First-principles data

fluorine interstitial (F_i) in a-InGaZnO₄ quenched at a rate of 3 K/ps, at a site where it rests at charge -1 as a fluoride ion, with F bonded to In at 2.17 Å, In at 2.23 Å, Zn at 2.47 Å, Fermi level at the conduction band minimum, against ½F2 by HSE06 (remark: a learned potential made the glass; not checked against measurements; one site in one model) => ΔEf (charge -1) -2.92 eV
CH₃C(C)O* on Ru(0001) by optB88-vdW//rev-vdW-DF2 (remark: the same calculation in rev-vdW-DF2 missed its lab check) => E_form (ref. CH₄(g), H₂O(g), H₂(g)) 2.57 eV
Mo(CH2CHCH2)(CO) adsorbed on Mo(321) by RPBE//rev-vdW-DF2 (remark: the same calculation in rev-vdW-DF2 missed its lab check) => E_f (vs. Mo(s), CH₄(g), H₂O(g), H₂(g)) 3.46 eV
H adatom on the Rh(111) surface with an initial F areal density of 11.9 nm⁻², 1.01 nm² cell by rev-vdW-DF2 (remark: this method missed its lab check on clean surfaces) => formation energy w.r.t. H₂ gas 0.16 eV, ΔE_ads relative to the clean surface (positive = weaker adsorption) 0.68 eV